DFT results

BiSeCl (Pmmn) | HSE06+D3 | lowest optical phonon at the zone centre (negative if imaginary): -46.28 cm⁻¹